When CdI2-type silicon(IV) sulfide [#164] is calculated with PET-OMAD-S+D3(BJ) (machine-learned potential), the lowest optical phonon frequency at Γ (imaginary shown as negative) is 255.6 cm-1.
When α′-Ag$_{3}$In [#221] ([001]–[110] shear strain: +3.38%) is calculated with DFT (LDA) (remark: without LO-TO splitting), the highest-frequency Γ mode without LO–TO splitting is 168 cm-1.
When monoclinic BaMo$_{2}$O$_{8}$Sr [#6] (biaxially strained by +0.8% in the (100) plane) is calculated with PET-OMAD-S (machine-learned potential), the cell volume per atom is 16 Å³/atom.
We ran DFT (r2SCAN) on monoclinic Al$_{2}$CuHf [#12] and found that its cell volume per atom is 16 Å³/atom.
We ran DFT-PBEsol on AlInV2O8 [C2/m] (remark: doubtful) and found that its hole effective mass (harmonic mean over directions) is 1.975 mₑ.
We ran hybrid DFT (HSE06) on monoclinic Mg$_{6}$NbPb$_{3}$V$_{2}$ [#12] and found that its cell volume per atom is 21 Å³/atom.
When tetragonal AlPdRhZn [#99] (under uniaxial strain of -1.5% in the [110] direction) is calculated with hybrid DFT (HSE06) (remark: without LO-TO splitting), the highest-frequency Γ mode without LO–TO splitting is 338 cm-1.
When triclinic Ag$_{2}$CaSSe$_{3}$Si [#1] is calculated with hybrid DFT (HSE06), the cell volume per atom is 25 Å³/atom.
When tetragonal Ga$_{4}$Hf$_{4}$MoV$_{3}$ [#121] is calculated with DFT-PBEsol, the longitudinal wave speed c$_{L}$ in a polycrystal is 4.775 km/s, the aggregate shear-wave velocity V$_{S}$ is 2.401 km/s and the Debye temperature (elastic) is 314.9 K.
We ran DFT (r2SCAN) on orthorhombic Al$_{3}$As$_{3}$InP [#25] (at 4 GPa) and found that its maximum distance from As to its first-shell neighbors is 2.565 angstrom and its ΔV/V is -4.729 %.
When tetragonal InZnZr$_{2}$ [#139] is calculated with r2SCAN+SOC, the cell volume per atom is 20 Å³/atom.
We ran PBEsol+DMFT on tetragonal Na$_{2}$NiO$_{2}$Se$_{2}$Sr$_{2}$ [#139] and found that its largest persistent d-electron local moment in the paramagnet is 1.842 μ_B and its largest instantaneous d-electron local moment is 1.886 μ_B.